Simulation summary

Calculations on Zn3BeTe4 (space group P-43m) with DFT (r2SCAN) yield an enthalpy of formation of -0.53 eV/atom.
With DFT (r2SCAN), we obtain for cubic perovskite KNiF3 an enthalpy of formation of -2.64 eV/atom.
With r²SCAN+rVV10, we obtain for POCl2F (space group C2/m) an enthalpy of formation of -1.71 eV/atom.
Calculations on InAs with r²SCAN+rVV10 yield an enthalpy of formation of -0.36 eV/atom. Experimentally, InAs (F-43m) has a formation enthalpy of -58.6 kJ/mol, or -0.304 eV/atom (298 K).
With DFT (r2SCAN), we obtain for Na3SrMo4O12 (space group Im-3m) an enthalpy of formation of -2.31 eV/atom.
Calculations on La2NiMnO6 (space group Fm-3m) with DFT (r2SCAN) yield an enthalpy of formation of -2.81 eV/atom.
With r²SCAN+rVV10, we obtain for RbK2Bi (space group Fm-3m) an enthalpy of formation of -0.52 eV/atom.
With r²SCAN+rVV10, we obtain for KNa2Bi (space group Fm-3m) an enthalpy of formation of -0.53 eV/atom.
With DFT (r2SCAN), we obtain for RbNbO3 (space group P4mm) an enthalpy of formation of -2.71 eV/atom.
Calculations on PSCl2F (space group Pnma) with r²SCAN+rVV10 yield an enthalpy of formation of -1.20 eV/atom.
Calculations on SrLaCuMnO6 (space group Cm) with DFT (r2SCAN) yield an enthalpy of formation of -2.41 eV/atom.
With DFT (r2SCAN), we obtain for La2MnPdO6 (space group P2_1/c) an enthalpy of formation of -2.60 eV/atom.